Calculations on polar orthorhombic Hf0.5Zr0.5O2 whose cation sites are 3.12% La and 3.12% Al, with 1.56% of the O sites vacant to compensate (stress-free, one quasi-random Hf15Zr15LaAlO63 cell, single domain, axis 1 the long one and 3 along the polarization as counted from fluorite) with hybrid DFT (HSE06) (remark: not checked against measurements) yield a piezoelectric constant d33 of -2.0 pm/V, a piezoelectric constant d31 of -3.3 pm/V, a piezoelectric constant d32 of -2.7 pm/V, a piezoelectric constant d15 of -3.2 pm/V, a piezoelectric constant d24 of 5.3 pm/V and a piezoelectric constant d33,f of a clamped film (along c) of -3.74 pm/V. Calculations on polar orthorhombic (Pca21) Hf0.5Zr0.5O2 with Se on 3.12% of the anion sites (stress-free, one quasi-random Hf16Zr16O62Se2 cell, single domain, axis 1 the long one and 3 along the polarization as counted from fluorite) with r2SCAN+rVV10 (remark: not checked against measurements) yield a piezoelectric constant d33 of -3.3 pm/V, a piezoelectric constant d31 of -0.6 pm/V, a piezoelectric constant d32 of -4.4 pm/V, a piezoelectric constant d15 of -2.8 pm/V, a piezoelectric constant d24 of 8.9 pm/V and a piezoelectric constant d33,f of a clamped film (along c) of -5.07 pm/V. Calculations on Li and Al co-doped wurtzite ZnO (25% and 25% of cation sites, respectively) (stress-free, one quasi-random Zn24Li12Al12O48 cell, single domain) with DFT (r2SCAN) (remark: the same calculation in r2SCAN+rVV10 missed its lab check) yield a piezoelectric constant d33 of 11.8 pm/V, a piezoelectric constant d31 of -5.5 pm/V, a piezoelectric constant d15 of -10.7 pm/V and a piezoelectric constant d33,f of a clamped film (along c) of 7.11 pm/V. Calculations on polar o-phase ZrO2 (Pca2_1) doped with Y on 6.25% of cation sites, with 1.56% of the O sites vacant for charge compensation and a further 1.56% vacant uncompensated (stress-free, one quasi-random Zr30Y2O62 cell, single domain, axis 1 the long one and 3 along the polarization as counted from fluorite) with r2SCAN+rVV10 (remark: not checked against measurements) yield a piezoelectric constant d33 of -3.3 pm/V, a piezoelectric constant d31 of -0.1 pm/V, a piezoelectric constant d32 of -3.2 pm/V, a piezoelectric constant d15 of -1.3 pm/V, a piezoelectric constant d24 of 9.5 pm/V and a piezoelectric constant d33,f of a clamped film (along c) of -4.47 pm/V. Calculations on Pca2₁ ZrO2 with 12.5% Dy on cation sites, compensated by vacancies on 3.12% of O sites (stress-free, one quasi-random Zr28Dy4O62 cell, single domain, axis 1 the long one and 3 along the polarization as counted from fluorite) with DFT-LDA (remark: not checked against measurements; a more distorted form of the stress-free polar phase is lower) yield a piezoelectric constant d33 of -3.6 pm/V, a piezoelectric constant d31 of 7.2 pm/V, a piezoelectric constant d32 of -4.6 pm/V, a piezoelectric constant d15 of 2.4 pm/V, a piezoelectric constant d24 of 14.0 pm/V and a piezoelectric constant d33,f of a clamped film (along c) of -2.80 pm/V. Calculations on wurtzite AlN with Li on 4.17% of the cation sites and Si on 8.33% of the cation sites (stress-free, one quasi-random Al42Si4Li2N48 cell, single domain) with DFT-LDA (remark: the same calculation in r2SCAN+rVV10 missed its lab check) yield a piezoelectric constant d33 of 6.0 pm/V, a piezoelectric constant d31 of -2.5 pm/V, a piezoelectric constant d15 of -3.1 pm/V and a piezoelectric constant d33,f of a clamped film (along c) of 4.52 pm/V. Calculations on wurtzite-type Al0.67Sc0.33N with boron substituted on 2.08% of the cation sites (stress-free, one quasi-random Al31Sc16BN48 cell, single domain) with DFT (r2SCAN) (remark: the same calculation in r2SCAN+rVV10 missed its lab check) yield a piezoelectric constant d33 of 22.3 pm/V, a piezoelectric constant d31 of -8.1 pm/V, a piezoelectric constant d15 of -2.2 pm/V and a piezoelectric constant d33,f of a clamped film (along c) of 12.29 pm/V. With hybrid DFT (HSE06), we obtain for Be and Ge co-doped wurtzite AlN (4.17% and 4.17% of cation sites, respectively) (stress-free, one quasi-random Al44Be2Ge2N48 cell, single domain) (remark: the same calculation in r2SCAN+rVV10 missed its lab check) a piezoelectric constant d33 of 5.0 pm/V, a piezoelectric constant d31 of -2.0 pm/V, a piezoelectric constant d15 of -2.4 pm/V and a piezoelectric constant d33,f of a clamped film (along c) of 3.85 pm/V. With hybrid DFT (HSE06), we obtain for polar orthorhombic (Pca21) ZrO2 with Si on 3.12% of the cation sites (stress-free, one quasi-random Zr31SiO64 cell, single domain, axis 1 the long one and 3 along the polarization as counted from fluorite) (remark: not checked against measurements) a piezoelectric constant d33 of -2.1 pm/V, a piezoelectric constant d31 of -6.2 pm/V, a piezoelectric constant d32 of -2.3 pm/V, a piezoelectric constant d15 of -7.9 pm/V, a piezoelectric constant d24 of 9.1 pm/V and a piezoelectric constant d33,f of a clamped film (along c) of -4.16 pm/V. Calculations on Li and P co-doped wurtzite GaN (4.17% and 4.17% of cation sites, respectively) (stress-free, one quasi-random Ga44Li2P2N48 cell, single domain) with r2SCAN+rVV10 (remark: this method missed its lab check) yield a piezoelectric constant d33 of 2.7 pm/V, a piezoelectric constant d31 of -1.4 pm/V, a piezoelectric constant d15 of -3.2 pm/V and a piezoelectric constant d33,f of a clamped film (along c) of 2.01 pm/V. Calculations on polar orthorhombic (Pca21) Hf0.5Zr0.5O2 with Ti on 25% of the cation sites (stress-free, one quasi-random Hf12Zr12Ti8O64 cell, single domain, axis 1 the long one and 3 along the polarization as counted from fluorite) with r2SCAN+rVV10 (remark: not checked against measurements) yield a piezoelectric constant d33 of -4.6 pm/V, a piezoelectric constant d31 of -23.8 pm/V, a piezoelectric constant d32 of -4.1 pm/V, a piezoelectric constant d15 of -19.3 pm/V, a piezoelectric constant d24 of 8.2 pm/V and a piezoelectric constant d33,f of a clamped film (along c) of -7.66 pm/V. With hybrid DFT (HSE06), we obtain for Ca and Ti co-doped wurtzite AlN (4.17% and 4.17% of cation sites, respectively) (stress-free, one quasi-random Al44Ca2Ti2N48 cell, single domain) (remark: the same calculation in r2SCAN+rVV10 missed its lab check) a piezoelectric constant d33 of 6.7 pm/V, a piezoelectric constant d31 of -2.7 pm/V, a piezoelectric constant d15 of -2.7 pm/V and a piezoelectric constant d33,f of a clamped film (along c) of 4.90 pm/V. With DFT (r2SCAN), we obtain for polar orthorhombic Hf0.5Zr0.5O2 whose cation sites are 6.25% Al and 6.25% Y, with 3.12% of the O sites vacant to compensate (stress-free, one quasi-random Hf14Zr14Al2Y2O62 cell, single domain, axis 1 the long one and 3 along the polarization as counted from fluorite) (remark: not checked against measurements; uncertain, as one strain is very soft) a piezoelectric constant d33 of -3.3 pm/V, a piezoelectric constant d31 of 0.2 pm/V, a piezoelectric constant d32 of -3.1 pm/V, a piezoelectric constant d15 of -4.7 pm/V and a piezoelectric constant d24 of 23.0 pm/V. Calculations on wurtzite-type BeO with magnesium substituted on 16.7% of the cation sites (stress-free, one quasi-random Be40Mg8O48 cell, single domain) with DFT-LDA (remark: not checked against measurements) yield a piezoelectric constant d33 of 4.5 pm/V, a piezoelectric constant d31 of -2.0 pm/V, a piezoelectric constant d15 of -1.9 pm/V and a piezoelectric constant d33,f of a clamped film (along c) of 3.17 pm/V. Calculations on polar orthorhombic (Pca21) Hf0.5Zr0.5O2 with Al on 6.25% of the cation sites, Ga on 6.25% of the cation sites and compensating vacancies on 3.12% of the O sites (stress-free, one quasi-random Hf14Zr14Al2Ga2O62 cell, single domain, axis 1 the long one and 3 along the polarization as counted from fluorite) with r2SCAN+rVV10 (remark: not checked against measurements; the polar phase is strongly distorted) yield a piezoelectric constant d33 of -2.3 pm/V, a piezoelectric constant d31 of -2.5 pm/V, a piezoelectric constant d32 of -2.3 pm/V, a piezoelectric constant d15 of -2.9 pm/V, a piezoelectric constant d24 of 10.7 pm/V and a piezoelectric constant d33,f of a clamped film (along c) of -3.76 pm/V. With DFT (r2SCAN), we obtain for Gd,F-codoped polar orthorhombic HfO2 (Pca2₁) with Gd on 3.12% of cation sites and F on 1.56% of anion sites (stress-free, one quasi-random Hf31GdO63F cell, single domain, axis 1 the long one and 3 along the polarization as counted from fluorite) (remark: not checked against measurements) a piezoelectric constant d33 of -1.7 pm/V, a piezoelectric constant d31 of -3.6 pm/V, a piezoelectric constant d32 of -1.7 pm/V, a piezoelectric constant d15 of -3.3 pm/V, a piezoelectric constant d24 of 6.6 pm/V and a piezoelectric constant d33,f of a clamped film (along c) of -3.22 pm/V. With DFT (PBEsol), we obtain for layer-ordered wurtzite AlN with Y on 25% of cation sites, all in every second (0001) cation layer (stress-free, Al36Y12N48 cell, single domain) (remark: the same calculation in r2SCAN+rVV10 missed its lab check) a piezoelectric constant d33 of 10.1 pm/V, a piezoelectric constant d31 of -4.4 pm/V, a piezoelectric constant d15 of -7.8 pm/V and a piezoelectric constant d33,f of a clamped film (along c) of 6.12 pm/V. With hybrid DFT (HSE06), we obtain for wurtzite-type ZnO with calcium substituted on 4.17% of the cation sites (stress-free, one quasi-random Zn46Ca2O48 cell, single domain) (remark: the same calculation in r2SCAN+rVV10 missed its lab check) a piezoelectric constant d33 of 11.5 pm/V, a piezoelectric constant d31 of -5.4 pm/V, a piezoelectric constant d15 of -10.3 pm/V and a piezoelectric constant d33,f of a clamped film (along c) of 5.96 pm/V. With r2SCAN+rVV10, we obtain for Zn and Hf co-doped wurtzite AlN (25% and 25% of cation sites, respectively) (stress-free, one quasi-random Al24Zn12Hf12N48 cell, single domain) (remark: this method missed its lab check) a piezoelectric constant d33 of 26.7 pm/V, a piezoelectric constant d31 of -9.3 pm/V, a piezoelectric constant d15 of -3.3 pm/V and a piezoelectric constant d33,f of a clamped film (along c) of 14.74 pm/V. With hybrid DFT (HSE06), we obtain for wurtzite GaN with zirconium substituted on 12.5% of cation sites and a compensating cation-vacancy concentration of 4.17% of cation sites (stress-free, one quasi-random Ga40Zr6N48 cell, single domain) (remark: the same calculation in r2SCAN+rVV10 missed its lab check) a piezoelectric constant d33 of 6.7 pm/V, a piezoelectric constant d31 of -2.4 pm/V, a piezoelectric constant d15 of -2.8 pm/V and a piezoelectric constant d33,f of a clamped film (along c) of 5.05 pm/V. Calculations on Hf,C-codoped wurtzite AlN with 8.33% of the cation sites occupied by Hf and 8.33% of the anion sites by C (stress-free, one quasi-random Al44Hf4C4N44 cell, single domain) with DFT-LDA (remark: the same calculation in r2SCAN+rVV10 missed its lab check) yield a piezoelectric constant d33 of 9.5 pm/V, a piezoelectric constant d31 of -3.5 pm/V, a piezoelectric constant d15 of -2.4 pm/V and a piezoelectric constant d33,f of a clamped film (along c) of 7.00 pm/V. Calculations on polar orthorhombic (Pca21) ZrO2 with N on 3.12% of the anion sites and F on 3.12% of the anion sites (stress-free, Zr32O60N2F2 cell, single domain, axis 1 the long one and 3 along the polarization as counted from fluorite) with DFT (PBEsol) (remark: not checked against measurements) yield a piezoelectric constant d33 of -1.7 pm/V, a piezoelectric constant d31 of -2.3 pm/V, a piezoelectric constant d32 of -2.9 pm/V, a piezoelectric constant d15 of -3.2 pm/V, a piezoelectric constant d24 of 8.8 pm/V and a piezoelectric constant d33,f of a clamped film (along c) of -3.35 pm/V. With hybrid DFT (HSE06), we obtain for wurtzite Al0.83Sc0.17N with Y on 8.33% of the cation sites (stress-free, one quasi-random Al36Sc8Y4N48 cell, single domain) (remark: the same calculation in r2SCAN+rVV10 missed its lab check) a piezoelectric constant d33 of 14.6 pm/V, a piezoelectric constant d31 of -5.6 pm/V, a piezoelectric constant d15 of -3.0 pm/V and a piezoelectric constant d33,f of a clamped film (along c) of 8.87 pm/V. Calculations on polar orthorhombic (Pca21) Hf0.5Zr0.5O2 with Ce on 3.12% of the cation sites (stress-free, one quasi-random Zr16Hf15CeO64 cell, single domain, axis 1 the long one and 3 along the polarization as counted from fluorite) with DFT-LDA (remark: not checked against measurements) yield a piezoelectric constant d33 of -3.3 pm/V, a piezoelectric constant d31 of -0.9 pm/V, a piezoelectric constant d32 of -2.3 pm/V, a piezoelectric constant d15 of -1.6 pm/V, a piezoelectric constant d24 of 8.3 pm/V and a piezoelectric constant d33,f of a clamped film (along c) of -4.43 pm/V.